DFT results

Formula; Space group; Method; Remark; Result
La8CoSn2 intermetallic; No. 12; r²SCAN; -; "states at the Fermi level per eV per atom of its element (La 5d) 0.79; states at the Fermi level per eV per atom of its element (La 4f) 0.094; states at the Fermi level per eV per atom of its element (Co 3d) 0.52; states at the Fermi level per eV per atom of its element (Sn 5s) 0.020; states at the Fermi level per eV per atom of its element (Sn 5p) 0.16"
SnCa2O2S2; No. 12; r²SCAN; -; "mean Bader charge (Ca) 1.58 e; mean Bader charge (Sn) 2.09 e; mean Bader charge (O) -1.36 e; mean Bader charge (S) -1.26 e"
Sc8P3S4; No. 12; r²SCAN; -; "wavelength (dip in reflectance) 520 nm; reflectance (dip in reflectance) 26 %"
SrGaSn2 intermetallic; No. 15; r²SCAN; elastically unstable; density 5.86 g/cm³